Calculated properties

According to HSE06 hybrid DFT, Au$_{C}$ in 4H-silicon carbide (substitutional site 2b, coordination number 4 with Si ligands, mean bond length at the site 1.88 Å) has an emission width at 300 K (hole capture at charge +1) of 0.37 eV.
At the scalar-relativistic Hartree-Fock level, an isolated neutral Ca–Cu atom pair (lowest-energy state found, with respect to the isolated atoms) (remark: not checked against measurements) shows an interaction energy (1.8 Å apart) of 4.368 eV, an interaction energy (2 Å apart) of 2.396 eV and an interaction energy (2.2 Å apart) of 1.216 eV.
According to PBE0-D3(BJ), gaseous NbF4(NHMe) has a shortest Nb-F distance (centre to ligand) of 1.858 Å, a longest Nb-F distance (centre to ligand) of 1.874 Å, a Nb-N distance (centre to ligand) of 1.931 Å, an intrinsic atomic orbital charge on the central Nb of 2.06 e and a Bader charge on the central Nb of 2.98 e.
At the PBEsol at r²SCAN's lattice level, Sn on Hf's site next to interstitial O in monoclinic HfO2 (P21/c) (charge +1, C1 symmetry, local vibrational mode: the only one, mainly a stretch of O-O) (remark: its lab check passed, but had no case like this) shows a harmonic wavenumber of 919 cm-1.
According to r²SCAN+rVV10, anatase TiO$_{2}$:Sc,F (1 Sc replacing Ti, 1 F replacing O, 16-formula-unit cell) (lowest-energy ordering found, stress-free Pmm2 structure) (remark: not checked against measurements) has an effective coordination number of Sc of 5.9, a largest displacement of Sc from its ideal site of 0.03 Å, a largest displacement of O from its ideal site of 0.20 Å and a largest displacement of F from its ideal site of 0.27 Å.
According to rev-vdW-DF2, the transition state for H diffusion into Pt(111) (the most weakly bound atom of an adsorbed layer of 14.8 H atoms/nm² (7 per cell), with the others left on the surface, between its most stable site up to 2.15 Å deep and that 2.15 to 4.3 Å deep) has a height of H above the clean surface's top atoms of -2.28 Å, a distance from H to the nearest Pt of 1.73 Å, a distance from H to the nearest other H of the layer of 3.32 Å and a Bader charge of H of -0.01 e.
At the rev-vdW-DF2 level, solid Ru(C11H16)(acac)2 (C11H16 has SMILES CC1=CCC2CC1CC=C2C) (molecular solid, C2/c, 4 f.u. per primitive cell) shows a mean Ru-O bond length of 2.073 Å, a mean Ru-C bond length of 2.210 Å, a shortest intermolecular C-H contact of 2.70 Å, a shortest intermolecular H-H contact of 2.14 Å and a shortest intermolecular C-C contact of 3.46 Å.
According to HSE06 hybrid DFT, W-site Bi in free-standing 2H-WSe$_{2}$ single layer (remark: may be a broken-symmetry spin state; such sites, shapes and spins missed their lab check) has a net spin moment (charge -1) of 0.0 μB.